{"compound": "layered α-lithium aluminium oxide", "system": "element: Li", "method": "r²SCAN, harmonic", "1D u_rms(Li) at 298 K (r2SCAN) [Å]": 0.105}